formula  case  functional  remark  result
HCHO* → HCO* + H* on Ru(0001) precovered with 2.9 tmm nm⁻²  1.02 nm² cell, tmm: trimethylenemethane  r²SCAN+rVV10//rev-vdW-DF2  the same calculation in rev-vdW-DF2 missed its lab check on clean surfaces' barriers; an adsorbed state may be short-lived  activation energy of the reverse reaction from the separately adsorbed products 0.47 eV
the reaction HF* → F* + H* on Rh(111) precovered with 11.9 F per nm²  1.01 nm² cell  r²SCAN+rVV10//rev-vdW-DF2  the same calculation in rev-vdW-DF2 missed its lab check on clean surfaces' barriers; the barrier may be too high, as the path starts above the reactants' lowest state; a lower path, on which other bonds change too, may exist; only an estimate, as no saddle converged; the slab's lower magnetic state isn't used  activation energy of the reverse reaction from the separately adsorbed products 0.27 eV; apparent activation energy relative to the gas-phase reactant 1.64 eV
reaction MoF* → Mo* + F* on Si-terminated Mo₃Si(110) precovered with 14.8 Si per nm²  slab area 1.35 × 10⁻¹⁴ cm² per cell  optB88-vdW//rev-vdW-DF2  the same calculation in rev-vdW-DF2 missed its lab check on clean surfaces' barriers; the surface itself rearranges; the layer rearranges into a higher form than its reference, and a lower one may exist; an adsorbed state may be short-lived; the layer has a lower arrangement that the search missed; the barrier may be too high, as the path starts above the reactants' lowest state; the saddle has no imaginary mode on a rigid slab; a lower path, on which other bonds change too, may exist  activation energy of the reverse reaction from the separately adsorbed products 0.97 eV
elementary step SiH₃CH₃* → SiH₂CH₃* + H* on CoSi(100) (Co/Si termination, Cl precoverage 8.5 nm⁻²)  slab area 1.17 × 10⁻¹⁴ cm² per cell  optB88-vdW//rev-vdW-DF2  the same calculation in rev-vdW-DF2 missed its lab check on clean surfaces' barriers; the surface itself rearranges; the layer rearranges into a higher form than its reference, and a lower one may exist  activation energy of the reverse reaction from the separately adsorbed products 0.52 eV
surface reaction BH₃_ads → BH₂_ads + H_ads on Mo(321) with 3.6 × 10¹⁴ cm⁻² of preadsorbed N(CH₃)₂  slab area 1.11 × 10⁻¹⁴ cm² per cell  r²SCAN+rVV10//rev-vdW-DF2  the same calculation in rev-vdW-DF2 missed its lab check on clean surfaces' barriers; the layer rearranges into a higher form than its reference, and a lower one may exist  activation energy of the reverse reaction from the separately adsorbed products 0.69 eV
SiH₂I₂(ads) → SiHI₂(ads) + H(ads) on Si-terminated tetragonal MoSi₂(112), PF₃-precovered at 4.0 nm⁻²  slab area 1.24 × 10⁻¹⁴ cm² per cell  optB88-vdW//rev-vdW-DF2  the same calculation in rev-vdW-DF2 missed its lab check on clean surfaces' barriers; the surface itself rearranges; the layer rearranges into a lower form than its reference; an adsorbed state may be short-lived; the layer has a lower arrangement that the search missed; the search may have missed a lower arrangement of the layer; only an estimate, as no saddle converged  activation energy of the reverse reaction from the separately adsorbed products 2.37 eV
CO* → C* + O* on Si-terminated NiSi₂(111) with 15.6 Si/nm² preadsorbed  slab area 1.15 × 10⁻¹⁴ cm² per cell  r²SCAN+rVV10//rev-vdW-DF2  the same calculation in rev-vdW-DF2 missed its lab check on clean surfaces' barriers; the surface itself rearranges; an adsorbed state may be short-lived; the barrier may be too high, as the path starts above the reactants' lowest state  activation energy of the reverse reaction from the separately adsorbed products 1.33 eV
CCHCHCHCHC(a) → CCHCHCHCC(a) + H(a) on the Ir(111) surface with a preadsorbed nitrogen density of 3.9 atoms/nm²  slab area 1.03 × 10⁻¹⁴ cm² per cell  optB88-vdW//rev-vdW-DF2  the same calculation in rev-vdW-DF2 missed its lab check on clean surfaces' barriers  activation energy of the reverse reaction from the separately adsorbed products 1.18 eV; ΔE_TS relative to the clean surface (gas-phase reference for both) 1.00 eV
elementary step SiH₄* → SiH₃* + H* on the Si termination of NbSi₂(101̄2) at 5.2 nm⁻² I precoverage  slab area 1.53 × 10⁻¹⁴ cm² per cell  RPBE//rev-vdW-DF2  the layer rearranges into a higher form than its reference, and a lower one may exist; an adsorbed state may be short-lived; the surface itself rearranges  activation energy of the reverse reaction from the separately adsorbed products 0.82 eV
reaction Si3H8* + Cl* → SiH3SiH2SiH2* + HCl* on Ni-terminated δ-Ni2Si(100) (axes b < a < c) precovered with 5.7 Cl per nm²  slab area 1.05 × 10⁻¹⁴ cm² per cell  optB88-vdW//rev-vdW-DF2  the same calculation in rev-vdW-DF2 missed its lab check on clean surfaces' barriers; an adsorbed state may be short-lived; an adsorbate has partly split; the barrier may be too high, as the path starts above the reactants' lowest state; the layer rearranges into a higher form than its reference, and a lower one may exist; close to its periodic image, so may depend on the cell's size  activation energy of the reverse reaction from the separately adsorbed products 1.66 eV
reaction SiH3Cl* → SiH2Cl* + H* on Si-terminated MnP-type RhSi(011) (axes b < a < c) precovered with 4.4 CH2CHCH2 per nm²  slab area 1.58 × 10⁻¹⁴ cm² per cell  rev-vdW-DF2  this method missed its lab check on clean surfaces' barriers; the layer rearranges into a higher form than its reference, and a lower one may exist; DFT didn't follow the whole path  activation energy of the reverse reaction from the separately adsorbed products 1.52 eV; apparent activation energy relative to the gas-phase reactant 0.49 eV
reaction SiH3Cl* → SiH3* + Cl* on Si-terminated IrSi(011) (axes b < a < c) precovered with 4.4 PF3 per nm²  slab area 1.57 × 10⁻¹⁴ cm² per cell  RPBE//rev-vdW-DF2  an adsorbed state may be short-lived; only an estimate, as no saddle converged  activation energy of the reverse reaction from the separately adsorbed products 1.16 eV